We ran optB88-vdW//rev-vdW-DF2 on the reaction chd* → cyclo[CH2CHCHCHCHCH]* + H* on Mo(110) precovered with 1.7 PhEt per nm² (1.75 nm² cell, PhEt: ethylbenzene, chd: 1,3-cyclohexadiene) (remark: the same calculation in rev-vdW-DF2 missed its lab check on clean surfaces' barriers; the layer rearranges into a higher form than its reference, and a lower one may exist; the search may have missed a lower arrangement of the layer; the clean surface's cell may differ in width) and found that its energy of the transition state less that on the clean surface, both relative to the gas is 0.38 eV.
When the reaction CH3CH2I* → CH2CH2I* + H* on Ir(111) precovered with 1.9 hfac per nm² (1.61 nm² cell, hfac: hexafluoroacetylacetonate) is calculated with rev-vdW-DF2 (remark: this method missed its lab check on clean surfaces' barriers; the clean surface's cell may differ in width), the energy of the transition state less that on the clean surface, both relative to the gas is 0.49 eV.
When the reaction W(cyclo[CCHCHCHCHCH])* → W* + cyclo[CCHCHCHCHCH]* on Si-terminated tetragonal WSi2(112) precovered with 14.5 Si per nm² (1.24 nm² surface supercell) is calculated with r2SCAN+rVV10//rev-vdW-DF2 (remark: the same calculation in rev-vdW-DF2 missed its lab check on clean surfaces' barriers; the search may have missed a lower arrangement of the layer; the clean surface's value is doubtful), the energy of the transition state less that on the clean surface, both relative to the gas is -0.27 eV.
We ran RPBE//rev-vdW-DF2 on the conversion of adsorbed HCOOH to adsorbed CHOH plus adsorbed oxygen on Ru(0001) covered beforehand by 1.3 hfac per nm² (1.59 nm² cell, hfac: hexafluoroacetylacetonate) (remark: the clean surface's cell may differ in width) and found that its energy of the transition state less that on the clean surface, both relative to the gas is 0.07 eV.
When the reaction Rh(MeCp)* → Rh(cyclo[C(CH2)CHCHCHCH])* + H* on Rh(211) precovered with 5.6 O per nm² (1.07 nm² surface supercell) is calculated with optB88-vdW//rev-vdW-DF2 (remark: the same calculation in rev-vdW-DF2 missed its lab check on clean surfaces' barriers; the search may have missed a lower arrangement of the layer; it binds differently on the clean surface), the energy of the transition state less that on the clean surface, both relative to the gas is 0.79 eV.
When the reaction TaBr5* + Al* → TaBr4* + AlBr* on Al-terminated Al3Ta(110) precovered with 17.2 Al per nm² (1.4 nm² cell) is calculated with r2SCAN+rVV10//rev-vdW-DF2 (remark: the same calculation in rev-vdW-DF2 missed its lab check on clean surfaces' barriers; the saddle has no imaginary mode on a rigid slab; the clean surface was searched harder than the layer), the energy of the transition state less that on the clean surface, both relative to the gas is 0.93 eV.
We ran RPBE//rev-vdW-DF2 on AlH(CH3)2* → AlH(CH3)* + CH3* on Al-terminated θ-CuAl2(001) with 9.6 preadsorbed Cl atoms per nm² (1.46 nm² surface supercell) (remark: the layer has a lower arrangement that the search missed; the barrier may be too high, as the path starts above the reactants' lowest state; the surface itself rearranges; the layer rearranges into a higher form than its reference, and a lower one may exist; may include a further rebuilding of the surface; it binds differently on the clean surface) and found that its energy of the transition state less that on the clean surface, both relative to the gas is 1.68 eV.
When the fragmentation of surface-bound SiH3CH3 into surface-bound CH3 and SiH3 on NiSi(111) with Ni/Si termination and a pre-existing Si adlayer of 2.6 atoms nm⁻² (1.16 nm² surface supercell) is calculated with rev-vdW-DF2 (remark: this method missed its lab check on clean surfaces' barriers; the clean surface was searched harder than the layer; it binds differently on the clean surface), the energy of the transition state less that on the clean surface, both relative to the gas is 0.17 eV.
When AlH(CH3)2(ads) → Al(CH3)2(ads) + H(ads) on Al3Ti(110) (Al termination, I precoverage 6.4 nm⁻²) (1.4 nm² surface supercell) is calculated with RPBE//rev-vdW-DF2 (remark: the layer has a lower arrangement that the search missed; the barrier may be far too high, as the path may not begin at the reactant's lowest pose; counts from the reactant's rearranged layer; the top may be too high, as its layer is in a higher form than the reactant's; it binds differently on the clean surface), the energy of the transition state less that on the clean surface, both relative to the gas is 0.98 eV.
We ran optB88-vdW//rev-vdW-DF2 on the reaction AlCl3* → AlCl2* + Cl* on Al/Sc-terminated Al3Sc(111) precovered with 5.2 I per nm² (1.16 nm² cell) (remark: the same calculation in rev-vdW-DF2 missed its lab check on clean surfaces' barriers; the saddle has no imaginary mode on a rigid slab; the layer rearranges into a higher form than its reference, and a lower one may exist; it binds differently on the clean surface) and found that its energy of the transition state less that on the clean surface, both relative to the gas is 1.07 eV.